DFT results

| Formula | Case | Theory | Sc-N distance (bond to the leaving group) [Å] | Magnitude of the imaginary frequency [cm-1] | Sc-O distance (forming bond) [Å] | Angle between the forming bond and the bond to the leaving group [degrees] |
|---|---|---|---|---|---|---|
| the first transition state in the aqueous cleavage of the Sc-N bond of ScCl2(H2O)-NHSc(OH)2(H2O) (a cluster model of ScN) by H2O2 (keeping its O-O bond) | 3 further explicit waters, etchant at 1 mol/L, a path on which the metal first binds the new group; at this point: Sc-O forms | B3LYP-D4/C-PCM | 2.213 | 84 | 2.998 | 69 |